First-principles data

Compound	System	Theory	Remark	Result
dimerized Ge(100)-(2×1) slab with one Ge–OH and one Ge–H bond per dimer (all Ge–OH on the same side of the row)	band of the umbrella of CH3 bonded to N (6 modes per cell) at the reacting site after the step O-H* + Hf(NMe2)4 → O-Hf(NMe2)3* + HNMe2, simulation cell of 1.3 nm²	r2SCAN+rVV10	the product may have lower forms	intensity-weighted average harmonic wavenumber 1442 1/cm; harmonic wavenumber ν̃ of the deuterated analogue (D instead of H) 1089 1/cm
uncovered Ru(0001) compared with a SiOCH surrogate, methylated amorphous SiO2 carrying 2.8 Si-bound CH3 and 1.4 OH per nm²	initial uptake of tricarbonyl(trimethylenemethane)ruthenium after the inhibitor 1-hexyne (100 Pa; a layer with a one-molecule gap in each cell wherever it stays), gas-phase precursor at a pressure of 10 Pa	transition-state theory on r2SCAN+rVV10 (no better than guessing on published processes)	this method missed its lab check on sticking probabilities; first steps on ideal surfaces, not a film's selectivity; one patch of a glass that a learned potential made; the limits are for a further step that takes 1 s or no time; the slab may have a lower form; this approach missed its lab check on selectivity; uptake on Ru(0001) is rough; uptake on SiOCH may be too low	lower limit of log10 r_uptake(Ru(0001)) − log10 r_uptake(SiOCH) at 250 °C -14.2; lower limit of log10 r_uptake(Ru(0001)) − log10 r_uptake(SiOCH) at 350 °C -12.0; upper bound for the uptake rate on Ru(0001) relative to that on SiOCH, as log10, at 250 °C -12.8; upper bound for the uptake rate on Ru(0001) relative to that on SiOCH, as log10, at 350 °C -8.7